1. Au5Ta in P4/mmm, #123, neutral Au vacancy (site 3 of 3), supercell of 24 atoms: r2SCAN average outward movement of the atoms coordinating the defect site -0.031 Å, maximum change in position of a host atom 0.059 Å
2. Ag6AsO8P in R3, #146: MACE-MPA-0 (machine-learned potential) volume per atom 15.0 Å3/atom
3. NNb3 in Pnma, #62, Hf atom occupying a Nb lattice site (14-fold site), substitution level 1/24: LDA (remark: doubtful: it includes the strain energy of another functional's geometry) substitution energy E_sub -0.43 eV
4. O4SrW in C2/c, #15, Pb atom occupying a Sr lattice site, substitution level 1/4: r2SCAN lattice constant a 7.700 Å, b 11.96 Å, lattice parameter c 5.445 Å, avg. dopant–NN distance (8 neighbors) 2.621 Å, atomic volume change ΔΩ/Ω_0 0.715 %